GFN1-xTB (tight binding) predicts that Ge5Si11 [Pm] ((001)-plane biaxial strain: -1%) (remark: doubtful: the gap is so narrow that the bands may be inverted) has a harmonic average of the effective mass of holes over crystal directions of 0.254 m_0.
PBE0@PBE predicts that GeSi3O8 [Immm] has a calculated minimum direct band gap of 6.637 eV.
MACE-MPA-0 (machine-learned potential) gives SrHfMn2Ga10 [Pmmm] a heat of formation of -0.24 eV per atom.
PET-OMAD-S+D3(BJ) (machine-learned potential) predicts that TaMo2ReS8 [Pmm2] ((010)-plane biaxial strain: -1.5%) has a strain energy of 7.170 meV atom⁻¹ and an average in-plane normal stress (+ tensile, − compressive) of -4.707 GPa.